| Crystal | Space group | Method | E_f [eV/atom] |
|---|---|---|---|
| InRhPtSc | F-43m, #216 | optB88-vdW | -0.87 |
| Ga2CuNiCo | P3m1, #156 | DFT-HSE06 | 0.00 |